Calculated properties

formula & symmetry & theory & remark & result & expt. \\
\hline
ScAlCO & R$\bar{3}$m & DFT (r2SCAN) & - & mean electron mass 0.52 m_e & - \\
Na$_{2}$Li$_{2}$P$_{2}$S$_{6}$ & C2/m & r2SCAN shifted to the HSE06 gap & - & refractive index at 589 nm (nearly perpendicular to the ab plane) 2.08; refractive index at 589 nm (at 3° from a) 2.15; refractive index at 589 nm (along b) 2.22 & - \\
zinc manganese selenide (ZnMnSe$_{2}$) & P3m1 & DFT (r2SCAN) & - & electron mass (in the ab plane) 0.18 m_e; electron mass (along c) 0.31 m_e & - \\
Pu(SO$_{4}$)$_{2}$ & R3 & r2SCAN+U & - & magnetisation 0.26 T & - \\
Mg5Au6In & Immm & DFT (r2SCAN) & - & resistivity times mean free path along worst axis 13.9 ×10⁻¹⁶ Ω m² & - \\
calcium arsenide (CaAs) & P$\bar{6}$2m & r2SCAN+rVV10 & - & electrons per atom (filled shells, As 4s) 1.8; band centre from the valence band top (filled shells, As 4s) -10.50 eV; electrons per atom (filled shells, As 4p) 4.5; band centre from the valence band top (filled shells, As 4p) -2.38 eV & - \\
Mg-Pd-Zn compound Mg$_{2}$Pd$_{3}$Zn & Cmmm & DFT (r2SCAN) & - & nearest neighbours (Pd–Zn) 2.64 Å; nearest neighbours (Mg–Pd) 2.67 Å & - \\
Mg-Co-Ga compound Mg$_{2}$CoGa & P6$_{3}$/mmc & DFT (r2SCAN) & - & largest spin moment within a sphere 1.08 μB & - \\
palladium platinum indium telluride (Pd$_{3}$PtIn$_{2}$Te$_{6}$) & P$\bar{3}$m1 & r2SCAN+rVV10 & - & states at the Fermi level per eV per atom of its element (Pd 4d) 0.26; states at the Fermi level per eV per atom of its element (Pt 5d) 0.16; states at the Fermi level per eV per atom of its element (In 5s) 0.11; states at the Fermi level per eV per atom of its element (In 5p) 0.26; states at the Fermi level per eV per atom of its element (Te 5s) 0.040; states at the Fermi level per eV per atom of its element (Te 5p) 0.29 & - \\
RbV5S8 & Cm & DFT (r2SCAN) & - & Curie temperature 259 K; mean field temperature 564 K; Curie Weiss temperature 356 K; magnon bandwidth 290 meV; spin wave stiffness 762 meV Å²; exchange stiffness 2.3 pJ/m & - \\
Ti-Fe-Pt compound TiFe$_{2}$Pt & P4/mmm & DFT (r2SCAN) & - & plasma frequency 4.15 eV; rms Fermi velocity 3.71 ×10⁵ m/s; resistivity times mean free path 12.7 ×10⁻¹⁶ Ω m²; lowest plasma frequency 4.07 eV; highest plasma frequency 4.30 eV; resistivity times mean free path along best axis 12.0 ×10⁻¹⁶ Ω m² & - \\
Hf-Ni compound Hf$_{2}$Ni & I4/mcm & DFT (r2SCAN) & - & shear modulus 23.7 GPa; Young's modulus 67.3 GPa; Poisson ratio 0.42; density 13 g/cm³; hydrostatic bulk modulus 137 GPa; universal anisotropy index 1.5 & - \\
C$_{12}$H$_{36}$Cl$_{3}$CrO$_{6}$S$_{6}$ & R$\bar{3}$ & r2SCAN+rVV10 shifted to the HSE06 gap & - & onset of direct absorption at 1 per μm 5.03 eV; calculated onset above band gap 0.25 eV; onset of direct absorption at 10 per μm 5.84 eV; direct absorption at 589 nm 0.00 per μm; efficiency of an ideal solar cell 0.5 μm thick by direct absorption 0.0 % & - \\
CuAu$_{2}$GeSe$_{4}$ & I$\bar{4}$ & DFT (r2SCAN) & - & states at the Fermi level per eV per atom of its element (Cu 3d) 0.63; states at the Fermi level per eV per atom of its element (Au 5d) 0.54; states at the Fermi level per eV per atom of its element (Ge 4s) 0.014; states at the Fermi level per eV per atom of its element (Ge 4p) 0.062; states at the Fermi level per eV per atom of its element (Se 4p) 0.75 & - \\
W-Rh-Cu compound W$_{2}$Rh$_{9}$Cu & P4/mmm & DFT (r2SCAN) & - & reflectance (450 nm) 69 %; reflectance (550 nm) 72 %; reflectance (633 nm) 68 %; reflectance (650 nm) 68 % & - \\
Cu3GeF8 & C222 & r2SCAN+U & - & volume 13.7 Å³/atom & - \\
Pd-Cu-Zn compound Pd$_{2}$Cu$_{3}$Zn$_{3}$ & Pmmm & DFT (r2SCAN) & - & mean Bader basin volume (Pd) 16.5 Å³; mean Bader basin volume (Cu) 12.0 Å³; mean Bader basin volume (Zn) 11.7 Å³ & - \\
Mg2CdTe3 & Cc & r2SCAN+rVV10 & - & electron density of states mass 0.18 m_e; effective density of conduction states at 300 K 1.9e+18 per cm³; distance to the next conduction band 0.60 eV; hole mass 0.84 m_e; hole density of states mass 2.5 m_e; effective density of valence states at 300 K 9.7e+19 per cm³ & - \\
copper palladium platinum oxide (CuPd$_{2}$PtO$_{6}$) & Cmmm & r2SCAN+U & - & net moment 0.09 μB/atom & - \\
Sr-Ir compound SrIr$_{2}$ & P6$_{3}$/mmc & DFT (r2SCAN) & - & reflectance (450 nm) 59 %; reflectance (550 nm) 62 %; reflectance (633 nm) 62 %; reflectance (650 nm) 62 % & - \\
calcium bismuth tantalum oxide (CaBiTaO$_{6}$) & P$\bar{3}$1c & r2SCAN + spin-orbit coupling & - & valence spin splitting 0.00 meV; valence spin splitting coefficient α 0.00 eV Å; conduction spin splitting 0.00 meV; conduction spin splitting coefficient α 0.00 eV Å & - \\
Sc5SbTe5 & C2/m & r2SCAN+rVV10 & - & shear modulus 37.9 GPa; Young's modulus 93.4 GPa; Poisson ratio 0.23; density 5.50 g/cm³; hydrostatic bulk modulus 57.8 GPa; universal anisotropy index 0.81 & - \\
Hf-Pd-Cu-Al compound Hf$_{2}$Pd$_{3}$CuAl$_{2}$ & P3m1 & DFT (r2SCAN) & - & interband ε2 (0.5 eV) 36; interband ε2 (0.75 eV) 35; interband ε2 (1 eV) 28; interband ε2 (1.25 eV) 19; interband ε2 (1.5 eV) 12; interband ε2 (2 eV) 10 & - \\
Fr$_{2}$LiIr(CN)$_{6}$ & Fm$\bar{3}$m & DFT (r2SCAN) & - & shear modulus 7.1 GPa; Young's modulus 19.6 GPa; Poisson ratio 0.38; density 4.29 g/cm³; hydrostatic bulk modulus 27.8 GPa; universal anisotropy index 3.3 & - \\
C$_{13}$H$_{10}$FNO & P2$_{1}$ & r2SCAN+rVV10 & - & volume 9.2 Å³/atom & - \\
scandium chromium tantalum oxide (ScCrTaO$_{6}$) & P4$_{2}$nm & r2SCAN+U shifted to the HSE06 gap & - & refractive index at 589 nm (across c) 3.01; refractive index at 589 nm (along c) 2.72 & - \\
Dy-Mn compound DyMn$_{2}$ & Cmcm & DFT (r2SCAN) & - & mean Bader basin volume (Dy) 18.5 Å³; mean Bader basin volume (Mn) 19.9 Å³ & - \\
Mg3Zn2Ga4 & C2/m & DFT (r2SCAN) & - & plasma frequency 6.18 eV; rms Fermi velocity 10.1 ×10⁵ m/s; resistivity times mean free path 13.8 ×10⁻¹⁶ Ω m²; lowest plasma frequency 5.59 eV; highest plasma frequency 7.06 eV; resistivity times mean free path along best axis 11.3 ×10⁻¹⁶ Ω m² & - \\
LaCrO4Br & C2/m & DFT (r2SCAN) & - & volume 18.6 Å³/atom & - \\
rhombohedral FeF$_{3}$ & - & hybrid DFT (HSE06) & - & sizes of the largest moments within atomic spheres (Fe) 4.12 μB & ordered moment 4.45 μB (rhombohedral, for Fe, neutron diffraction) \\
yttrium titanium gallium nitride (Y$_{2}$TiGaN) & P4/mmm & DFT (r2SCAN) & - & field gradient Vzz (Y) -10.7 ×10²¹ V/m²; field gradient's asymmetry (Y) 0.32; field gradient Vzz (Ti) -12.4 ×10²¹ V/m²; field gradient's asymmetry (Ti) 0.00; quadrupole coupling size (Ti) 74.2 MHz; highest NQR line (Ti) 15.9 MHz & - \\
cesium praseodymium holmium sulfide (Cs$_{3}$PrHo$_{2}$S$_{6}$) & C2/m & r2SCAN+rVV10 shifted to the HSE06 gap & 4f levels left out & onset of direct absorption at 1 per μm 3.51 eV; calculated onset above band gap 0.51 eV; onset of direct absorption at 10 per μm 3.67 eV; direct absorption at 589 nm 0.00 per μm; efficiency of an ideal solar cell 0.5 μm thick by direct absorption 1.2 % & - \\